cubic Zr$_4$Co$_2$N (space group #227) was studied in GGA-PBEsol, where its D$_{calc}$ equals 7.61 g/cc, its signed distance to the hull of all other phases (positive above) equals 25 meV per atom and its D(E$_F$) equals 1.06 per eV per atom.
Within a calculation of effective masses (r²SCAN on HSE06's structure, without spin-orbit coupling), triclinic Zr$_7$O$_{11}$N$_2$ (space group #1) (remark: or more) is found to have a hole effective mass in the heaviest direction of 50 m_e.
Within r²SCAN, Li2AuIn (space group F-43m) is found to have a spectral width of the transparent region above the lowest plasmon frequency of 0.00 eV, a spectral bandwidth of optical hyperbolicity of 0.00 eV, a C*$_{ab}$ of 17, a L* of 94, an a* (+ red, − green) of -5 and a b* component in CIE L*a*b* color space of 16.
orthorhombic Ag$_2$SnTe$_2$Se (space group #36) was studied in HSE, where its computed band gap equals 0.52 eV.
Within r²SCAN+rVV10, cubic AcHg$_2$In (space group #225) is found to have a D$_{calc}$ of 11.37 g/cc, a signed distance to the hull of all other phases (positive above) of -8 meV per atom, an E$_{coh}$ per atom of 2.54 eV per atom and a D(E$_F$) of 0.30 per eV per atom.
Within Boltzmann equation in the hybrid HSE06, orthorhombic ZnBeO$_2$ (space group #33) (temperature: 300) is found to have an orientation-averaged phonon thermal conductivity at 300 K calculated with the HSE06 hybrid functional of 22.7 W m-1 K-1, a min. principal κ$_L$ (300 K, BTE, HSE06) of 20.35 W m-1 K-1, a κ$_{ph}$ anisotropy ratio (max/min, 300 K, HSE06-BTE) of 1.18, a HSE06-BTE average phonon linewidth normalized by frequency at 300 K of 0.90 % and an off-diagonal fraction κ$_{OD}$/κ$_L$ at 300 K from phonon Boltzmann transport at the HSE06 level of 2.00 %.
Within at 0 K, r²SCAN+rVV10, trigonal BiTeI (space group #156) is found to have a largest linear electro-optic coefficient at constant strain of 12.42 pm/V, a maximum n³r (clamped) of 414.7 pm/V and a clamped (n³r/ε)_max with ε along the field of 15.91 pm/V.
Within r²SCAN+rVV10, a (103)-oriented surface of tetragonal RbPb$_2$Sn$_2$ (space group #139) is found to have an E$_{vac}$ − E$_F$ of 3.67 eV.